HSE06 with spin-orbit coupling where it matters, at 300 K gives tetragonal beryllium silicon nitride (space group P-4m2, #115) a conduction-band DOS effective mass from HSE06 of 0.54 m_0.
HSE06 with spin-orbit coupling where it matters, at 300 K gives hexagonal Mg4Zn3O7 (space group P63, #173) a conduction-band DOS effective mass from HSE06 of 0.33 m_0.
HSE06 with spin-orbit coupling where it matters, at 300 K predicts that rh-indium oxide has a conduction-band DOS effective mass from HSE06 of 0.21 m_0.
HSE06 with spin-orbit coupling where it matters, at 300 K gives orthorhombic BeGeN2 (space group Pbam, #55) a conduction-band DOS effective mass from HSE06 of 0.31 m_0.